With r2SCAN on HSE06 geometries, we obtain for substitutional S in diamond cubic Si (Fd3̄m, No. 227) (charge +1, spin 1/2, about Td symmetry, nucleus: Si with 4 Si at 2.36 to 2.37 Å, 5.87 Å from the atom with the most spin, mean of 12 alike) (remark: the isotropic part lacks core polarization) a ²⁹Si isotropic hf coupling (Axx + Ayy + Azz)/3 of -12.5 MHz and an anisotropic ²⁹Si hyperfine constant b (A∥ = a + 2b) of -0.43 MHz.

Calculations on Pb on Si's site in β-Si3N4 (P63/m) (charge -1, spin 1/2, about Cs symmetry, nucleus: Si with 4 N at 1.65 to 1.76 Å, 3.04 Å from the atom with the most spin, mean of 2 alike) with DD-PBE0 on HSE06 geometries (remark: this charge is never the stable one; the isotropic part lacks core polarization) yield a ²⁹Si isotropic hf coupling (Axx + Ayy + Azz)/3 of 8.44 MHz and an anisotropic ²⁹Si hyperfine constant b (A∥ = a + 2b) of -0.73 MHz.

With DD-PBE0 on HSE06 geometries, we obtain for a Re atom occupying a Si lattice site in alpha-quartz SiO₂ (P3₂21, No. 154) (charge +2, spin 1/2, about C2 symmetry, nucleus: Si with 4 O at 1.58 to 1.73 Å, 3.28 Å from the atom with the most spin, mean of 2 alike) (remark: the isotropic part lacks core polarization) a ²⁹Si isotropic hf coupling (Axx + Ayy + Azz)/3 of -3.99 MHz and an anisotropic ²⁹Si hyperfine constant b (A∥ = a + 2b) of -0.96 MHz.

Calculations on a defect pair of an interstitial F atom and a Mg atom occupying a Si lattice site in 4H-SiC (4H polytype, charge 0, spin 1/2, on the quasi-cubic site of Si, about Cs symmetry, nucleus: Si with 4 C at 1.86 to 1.93 Å and 1 Mg at 2.64 Å, 1.86 Å from the atom with the most spin) with PBEsol on HSE06 geometries (remark: the isotropic part lacks core polarization) yield a ²⁹Si isotropic hf coupling (Axx + Ayy + Azz)/3 of 17.1 MHz and an anisotropic ²⁹Si hyperfine constant b (A∥ = a + 2b) of -0.75 MHz.